Simulation summary

We ran PET-OMAD-S (machine-learned potential) on Ba₂AuSi [R3m, rhombohedral] and found that its lowest ω_opt(Γ) (< 0 if imaginary) is 57.54 cm⁻¹.

We ran DFT-PBEsol on VNbMo₆ [Amm2, orthorhombic] and found that its incompressibility is 259 GPa.